olivine magnesium orthogermanate, v_Ge center | r2SCAN with HSE06 band edges (remark: further charges may be stable) | transition level above valence band (+2/+1): 1.12 eV | transition level below conduction band (+2/+1): 4.35 eV | transition level above valence band (+1/0): 2.27 eV | transition level below conduction band (+1/0): 3.20 eV | transition level above valence band (0/-2): 3.01 eV | transition level below conduction band (0/-2): 2.46 eV